Compound, Symmetry, Method, Resistivity at 300 K [μΩ cm]
tetragonal La5BiTe4, I4/mmm, r²SCAN, 31.0
tetragonal Zr8RhPd3, P4/mmm, r²SCAN, 33.0